First-principles data

r²SCAN predicts that a neutral Pt-on-Mn antisite (next to 4 Mn, 6 Ni and 2 Pt) in Mn3Fe3Pt2Ni4 [P2/m] (36-atom cell, from the pure elements) (remark: doubtful: it includes the strain energy of another functional's geometry) has a formation energy E_f of -0.17 eV.
r2SCAN+rVV10 predicts that CoB2SnO6 [R-3, No. 148] has a largest on-site spin moment of 2.677 μ_B.